According to PBEsol, MgCdY6Al4 [P4/mmm] (1 + 1 superlattice) has a bulk modulus B of 62 GPa.
According to rVV10, trigonal VTe2 (vanadium ditelluride) [P-3m1] has a bulk modulus B of 36 GPa.
At the PBEsol level, tetragonal Sc4Ru2LiCu [P4/nmm] (superlattice with 2/2 periodicity) shows a bulk modulus B of 110 GPa.
At the AFQMC level, zinc-blende germanium carbide shows a bulk modulus B of 193 GPa.
According to PET-OMat-S (machine-learned potential), Zr2Ge [I4/mcm] has a bulk modulus B of 120 GPa.
At the MACE-MPA-0 (machine-learned potential) level, tetragonal La2Rh2Pd2BiSbAs2 [P4mm] (superlattice with 1/1 periodicity) shows a bulk modulus B of 97 GPa.
At the rigid-ion Morse (force field) level, rhombohedral SrCaO2 [R-3m] (superlattice with 1/1 periodicity) shows a bulk modulus B of 95 GPa.
At the PET-OMat-S (machine-learned potential) level, orthorhombic Ba4Hg3Ga [Pmm2] shows a bulk modulus B of 21 GPa.
At the PET-MAD-S 1.6 (machine-learned potential) level, Sc2SeSF2 [P21/m] (2 + 2 superlattice) shows a bulk modulus B of 109 GPa.
At the PET-OMat-S (machine-learned potential) level, rhombohedral V3Mo3RhGa [R-3] (superlattice with 2/2 periodicity) shows a bulk modulus B of 203 GPa.
At the EAM (force field) level, tetragonal Ta4MoWFe2 [P4/mmm] (superlattice with 1/1 periodicity) shows a bulk modulus B of 185 GPa.
At the EAM (force field) level, tetragonal WPtAl [P4/nmm] shows a bulk modulus B of 135 GPa.